Simulation summary

formula	theory	remark	log10 of the forward rate constant in s⁻¹ (200 °C)	log10 of the forward rate constant in s⁻¹ (300 °C)	log10 of the forward rate constant in s⁻¹ (400 °C)	log10 of the backward rate constant in s⁻¹ (300 °C, per site at unit coverages)
the reaction RhCl(CO)* → Rh(CO)* + Cl* on Rh(111)	harmonic transition-state theory on optB88-vdW//rev-vdW-DF2	the same calculation in rev-vdW-DF2 missed its lab check on barriers	7.9	8.8	9.4	11.8